titanium zirconium bismuth phosphide (Ti3ZrBi2P2) [P3m1], P3m1 order with 27% unlike pairs | r2SCAN | lattice constant a 3.725 Å | lattice constant c 13.05 Å | density 7.572 g/cm³ | mean distance to the nearest neighbour 2.588 Å
strontium gold germanide (SrAuGe2) [Cmcm] | r2SCAN | lattice constant a 4.585 Å | lattice constant b 18.50 Å | lattice constant c 4.333 Å | density 7.770 g/cm³ | mean distance to the nearest neighbour 2.769 Å | shortest distance from Ge to its first shell of neighbours 2.529 Å